Computed values

- cubic LaSe(100)/cubic LaS(100): r2SCAN+rVV10 work per unit area to separate the interface into two free surfaces 1.58 J m-2, shortest interfacial contact distance 2.92 angstrom, V_CPD 0.384 eV